Simulation summary

Compound  System  Theory  Remark  (0/2−) transition level below the conduction band [eV]  (0/2−) transition level above the valence band [eV]
interstitial O in amorphous InGaZnO4 (cooled at 3 K/ps)  at a site where it rests at charge 0 as a peroxide ion, with O bonded to Ga at 1.92 Å, In at 2.22 Å, and O bonded to Ga at 1.94 Å, In at 2.14 Å  HISS  a learned potential made the glass; not checked against measurements, and a related check on crystals missed; one site in one model  1.03  2.46